Calculated properties

| crystal | symmetry | system | method | remark | result |
|---|---|---|---|---|---|
| alpha-quartz SiO2 | P3221 | Nb on Si's site, charge -1, spin 1, about C2 symmetry, nucleus: Si with 4 O at 1.58 to 1.63 Å, 3.2 Å from the atom with the most spin, mean of 2 alike | r²SCAN on HSE06 geometries | the isotropic part lacks core polarization | Fermi-contact hyperfine coupling a for silicon-29 -9.34 MHz; axial spin-dipolar term b of the ²⁹Si A-tensor (A∥ = a_iso + 2b) -0.75 MHz |
| amorphous HfO2 with 6.7 F/nm² | - | ligand transfer F* + In(CH3)3 → CH3* + InF(CH3)2, which hands CH3 to a top Hf atom (originally bonded to 5 F and 1 O), periodic surface cell, 1.19 nm² in area | ωB97M-V//r²SCAN+rVV10 | r2SCAN+rVV10 missed its lab check on barriers; a higher saddle may lie on the way; a lower path may exist; one patch of a glass that a learned potential made; the barrier may be largely the molecule's release from another site; the surface is metastable, as it has a lower form | activation energy from the adsorbed state 0.78 eV; TS energy relative to separated reactants -0.32 eV; barrier for the reverse step, starting from the adsorbed products 0.19 eV |
| [GeF5(OH)]²⁻ dissolved in water | - | octahedrally coordinated, singlet spin state | ωB97M-V/SMD//B3LYP-D4 with no outer waters | - | highest occupied MO energy -10.543 eV; energy of the lowest unoccupied molecular orbital (which may be diffuse) 0.937 eV; solvation free energy (continuum model) -882.4 kJ/mol; total dipole moment (COM origin) 2.26 D |
| Na atom inserted into amorphous Ru37Ta37N26 | - | geometry-optimized from the largest cavities, site average | DFT (r2SCAN) | not checked against measurements; a learned potential made the glass | insertion energy relative to bulk Na 1.41 eV |
| gamma-InSe | - | nitrogen interstitial defect | r²SCAN+rVV10 | - | Bader charge on N for defect charge state q = 0 -1.09 e; Bader charge on N for defect charge state q = -1 -1.49 e |
| gas-phase dissociation TiMeF3 → TiF3 + CH3 | - | - | ωB97M-V//ωB97X-D3(BJ) | not checked against measurements | BDE at 0 K 2.38 eV |
| CH3 on Si(100)-(2×1) with each dimer atom capped by a single H | - | coverage 0.85 per nm², reacted: CH4 (with H from the surface, unbound) | RPBE-D3//r²SCAN+rVV10 | not checked against measurements; other products may be lower | energy change on reactive adsorption of the gas-phase molecule (negative if exothermic) -1.44 eV |
| gaseous CHF2 | - | name: difluoromethyl radical | PBE0-D3(BJ)//ωB97X-D3(BJ) | - | adiabatic ionisation energy 8.78 eV |
| NiSi2 | Fm-3m, #225 | missing silicon atom | RPBE | the same calculation in r2SCAN missed its lab check on diffusion in compounds; which defect holds an off-stoichiometry is unsure | diffusion activation energy Q, E_f + Em, stoichiometric composition at 300 °C 1.89 eV |
| the reaction MoO2Cl2* → MoO2Cl* + Cl* on Si-terminated tetragonal MoSi2(112) precovered with 12.1 O per nm² | - | 1.24 nm² cell | harmonic transition-state theory on r²SCAN+rVV10//rev-vdW-DF2 | the same calculation in rev-vdW-DF2 missed its lab check on clean surfaces' barriers; the surface itself rearranges; an adsorbed state may be short-lived; it may split as it lands; the layer has a lower arrangement that the search missed; the saddle has no imaginary mode on a rigid slab; the layer rearranges into a higher form than its reference, and a lower one may exist; may include a further rebuilding of the surface; DFT didn't follow the whole path | log10 kf(200 °C) in s⁻¹ -9.5; log10 kf(300 °C) in s⁻¹ -5.9; log10 kf(400 °C) in s⁻¹ -3.4 |
| gas-phase reaction CoCp(CO)(NH3) → CoCp(NH3) + CO | - | - | CCSD(T)//PBE0-D3(BJ) | a ground state's spin is unsure; the program warned about an electronic state | BDE at 298 K 121.8 kJ/mol |
| SiH3 adsorbed on Si0.5Ge0.5(100)-(2×1), with one H on each dimer atom | - | coverage 0.82 per nm², intact | ωB97M-V//r²SCAN+rVV10 | not checked against measurements; one random arrangement of the alloy; at best metastable, as a reacted form is lower in r2SCAN+rVV10; a bond of the surface opens | electronic adsorption energy ΔE_ads, exothermic negative -1.03 eV |
| (11-25) twin in TaN (WC prototype) | - | - | DFT (r2SCAN) | - | shortest N-N distance 2.52 Å; minimum interatomic distance between N and Ta 1.98 Å; shortest Ta-Ta distance 2.76 Å |
| amorphous Al2O3 with 7.2 OH per 100 Å² of surface | - | reaction O-H* + SiMe2(tBu)(NMe2) → O-SiMe2(tBu)* + HNMe2 (SiMe2(tBu)(NMe2) = (tert-butyl)(dimethylamino)dimethylsilane), 1.11 nm² slab cell, gas phase at 10 Pa | transition-state theory on r²SCAN+rVV10 | this method missed its lab check on sticking probabilities; one patch of a glass that a learned potential made; the saddle may be that of another motion; the slab has a lower form | Arrhenius activation energy for reaction from the adsorbed state (250 °C) 1.30 eV; log10 of the frequency factor for reaction of the adsorbed molecule in s⁻¹ at 250 °C 11.0; log10 of the rate constant from the adsorbed state in s⁻¹ at 250 °C -1.5; lg(k_rev/s⁻¹), T = 250 °C -5.5; log10 of the reaction probability at 250 °C -11.1 |
| wurtzite GaN | P6_3mc, #186 | platinum on the gallium site, neutral charge state, spin moment 3 μB, defect density 1×10²⁰ cm⁻³ | HSE06 (partly with r²SCAN force constants) + T-matrix and Boltzmann transport | the same calculation in r2SCAN missed its lab check; leaves out scattering by the defect's spin or reorientation | avg. phonon-defect scattering rate (ΔM only, f = 1 THz) 0.16 ns⁻¹; avg. phonon-defect scattering rate (ΔM only, f = 1.5 THz) 1.0 ns⁻¹; avg. phonon-defect scattering rate (ΔM only, f = 2 THz) 4.7 ns⁻¹; avg. phonon-defect scattering rate (ΔM only, f = 3 THz) 94 ns⁻¹; avg. phonon-defect scattering rate (ΔM only, f = 4 THz) 84 ns⁻¹; avg. phonon-defect scattering rate (ΔM only, f = 6 THz) 34 ns⁻¹ |
| zinc-blende-type Al0.75Sc0.25N alloyed with Ca and Hf at cation fractions of 2.08% and 2.08%, respectively | - | zero stress, one Al34Sc12HfCaN48 special quasirandom structure (SQS) | DFT (r2SCAN) | not checked against measurements | lattice parameter a 4.526 Å |
| ferroelectric t-KNbO3(001) (P4mm) between (001)-oriented gold plates with no voltage across them | - | 17 cation planes thick, ending in NbO2, fcc Au strained to fit the film, abrupt single-domain model, at the interface that the polarization points toward | r²SCAN+rVV10 | not checked against measurements | vertical distance between the outermost film cations and the electrode's surface plane 2.89 Å; out-of-plane buckling of the electrode's atomic layer adjacent to the film 0.02 Å; electrode Bader charge (half nearest the interface) -0.80 e/nm²; mean Bader charge q_Bader of the film's outermost O -1.20 e; maximum height of the film's O atoms above its outermost cation plane 0.10 Å |
| a-In-Zn-O (cation ratio In:Zn = 1:3) | - | In atom (bonded to 5 O; 4.00 Å from the defect) at an O vacancy holding one H (charge +1; as H on metal; the missing O was bonded to 1 In and 3 Zn; nearest metals Zn at 1.9 Å, Zn at 2.0 Å, In at 2.3 Å, Zn at 2.4 Å and Zn at 3.1 Å) | DFT (r2SCAN) | such values missed their lab check, which had only other elements; a learned potential made the glass | ¹¹⁵In NQCC (C_Q) 164 MHz; quadrupole asymmetry parameter η 0.63 |
| reaction 22/5 Al3Sc(s) + ScCp2Cl(g) → 33/10 Al4C3(s) + 0.03333 Sc2C3(s) + 1/3 ScCl3(s) + 5 ScH2(s) | - | - | optB88-vdW//rev-vdW-DF2 | this method missed its lab check, putting depositions too far uphill | reaction energy (electronic) -8.66 eV; ΔG_rxn (200 °C, each gas at 1 bar) -7.99 eV; ΔG_rxn (300 °C, each gas at 1 bar) -7.61 eV; ΔG_rxn (400 °C, each gas at 1 bar) -7.24 eV |
| gaseous SnCl2Br2 | - | name: dibromodichlorotin | ωB97M-V without VV10//ωB97X-D3(BJ) | - | electric dipole moment 0.57 D |
| gas-phase reaction GaBr2I⁻ → GaBr2⁻ + I | - | - | ωB97M-V//ωB97X-D3(BJ) | not checked against measurements | ΔE_diss(0 K) 1.67 eV |
| clean molybdenum (110) surface | - | reaction Mo(C6H6)2 → C12H11Mo* + H* (by C-H scission) at a full inhibitor layer of aniline (bound by aniline → C6H6N* + ½ H2; 2.6 per nm²), less one molecule per cell,, 1.54 nm² of surface per supercell | r²SCAN+rVV10 | - | Bader charge of the reacting Mo atom at the transition state 0.24 e; Bader charge of the reacting C atom at the transition state -0.41 e; Bader charge of the reacting H atom at the transition state -0.13 e |
| TiN(111)/HfO2(001)/TiN(111) heterostructure with HfO2 in the monoclinic phase | - | N atom (bonded to 6 Ti at 2.10 to 2.18 Å; 3.6 Å into the electrode from the electrode's outer plane) in a stack | LAK ΔSCF on r²SCAN geometries | atoms' shifts narrowly missed their lab check; one small model of the interface | N 1s binding energy relative to the Fermi level, calibrated to one measured line 397.00 eV; XPS binding-energy shift of N 1s referenced to the average line in the electrode's interior 0.00 eV |
| intermediate in the aqueous cleavage of the Ge-Ge bond of Ge(GeH3)3-GeH3 (a cluster model of germanium) by OH⁻ | - | 3 further explicit waters, etchant at 1 mol/L, direct path with no adduct; at this point: with the bond broken and a new group on the center | ωB97M-V/SMD//B3LYP-D4 | - | central Ge atomic charge (IAO) 0.42 e; leaving-germanium IAO charge -0.40 e; Ge-O WBO (newly formed bond) 0.71 |